{"compound": "hexagonal U3Ru4Al12", "space_group": "P63/mmc, hexagonal", "method": "DFT (r2SCAN)", "theoretical SOC-corrected band gap [eV]": 0.00}
{"compound": "monoclinic Ni8Zn2In", "space_group": "C2/m, monoclinic", "method": "DFT (r2SCAN)", "shortest Ni–Ni distance [Å]": 2.39, "Ni–Zn nearest-neighbor distance [Å]": 2.47, "Ni–In nearest-neighbor distance [Å]": 2.57}